At the DFT-PBE level, Zn2CdO3 in Cmc21 (+3% biaxial strain in the (001) plane) shows a total energy per atom referenced to zero strain of 12.01 meV/atom and a ⟨σ∥⟩ (tension positive) of 4.530 GPa.